Calculated properties

TASK gives interstitial O close to the interface of Al2O3 on the Ga-terminated (001) surface of GaAs (1.0 Å into the amorphous Al2O3 from interface 2, the lower cation-terminated (001) face of GaAs against Al2O3, bonded to 1 Al + 2 Ga at charge +2, bonded to 1 Al + 2 Ga at charge -2) (remark: one site in one model; includes a wider rearrangement of the stack; the defect moves or rebonds away from this site; not converged with the cell's size; its depth differs with its charge; the same calculation in HSE06 missed its lab check) a transition level above valence band of GaAs (+2/0) of 0.06 eV.
r²SCAN predicts that Au on N's site in Ti2CN (space group I41/amd) (an ordered alloy) (remark: not checked against measurements) has a solution energy (against bulk Au and N2) of 7.56 eV.